Computed values

Formula & Case & Theory & Average chemisorption or physisorption energy per adsorbate at 1.0 per nm², negative if bound [eV] & Average chemisorption or physisorption energy per adsorbate at 3.9 per nm², negative if bound [eV] & Average chemisorption or physisorption energy per adsorbate at 5.9 per nm², negative if bound [eV] & Average chemisorption or physisorption energy per adsorbate at 7.9 per nm², negative if bound [eV] & Average chemisorption or physisorption energy per adsorbate at 9.8 per nm², negative if bound [eV] & Average chemisorption or physisorption energy per adsorbate at 11.8 per nm², negative if bound [eV] \\
\hline
CO* on Ru(0001) & supercell area of 1.02 nm² & optB88-vdW//rev-vdW-DF2 & -1.99 & -1.97 & -1.94 & -1.90 & -1.84 & -1.81 \\